Crystal & Space group & Case & experiment & Method & Result \\
\hline
Al2SiO5 & #15 & - & Al2SiO5 (andalusite, Pnnm): density 3.15 g/cm³ & r2SCAN & density 3.71 g/cm³; energy above competing phases 33 meV/atom; cohesive energy 6.42 eV/atom \\
MgCo2As2O8 & Cmce & temperature: 300 & - & Boltzmann equation in PET-OMat, on a structure that the potential relaxed and DFT didn't & mean lattice thermal conductivity at 300 K by the Boltzmann equation in a learned potential 6.62 W/(m K); lattice thermal conductivity in its best direction at 300 K by the Boltzmann equation in a learned potential 7.35 W/(m K); lattice thermal conductivity in its worst direction at 300 K by the Boltzmann equation in a learned potential 6.04 W/(m K); ratio of the best direction's lattice thermal conductivity to the worst's at 300 K by the Boltzmann equation in a learned potential 1.22; mean lattice thermal conductivity with one isotope of each element at 300 K by the Boltzmann equation in a learned potential 6.63 W/(m K); mean width of the phonons, as a share of their frequency, at 300 K by the Boltzmann equation in a learned potential 2.00 % \\